Computed values

| Formula | Theory | Remark | Reaction energy with each species adsorbed separately [eV] |
|---|---|---|---|
| surface reaction NH₂(ads) + O(ads) → NH(ads) + OH(ads) on Ir(100) | rev-vdW-DF2 | not checked against measurements | 0.15 |
| surface reaction Al(CH₃)I* → Al(CH₃)* + I* over η2-CuAl(001) (Al/Cu termination, b < c < a setting) | RPBE//rev-vdW-DF2 | this method puts whole depositions too far uphill | -0.14 |